DFT results

Compound & Symmetry & Method & Density [g/cm³] & Energy above competing phases [meV/atom] & Cohesive energy [eV/atom] \\
\hline
orthorhombic AlBO₃ & Pnma & r2SCAN meta-GGA & 3.49 & 49 & 6.57 \\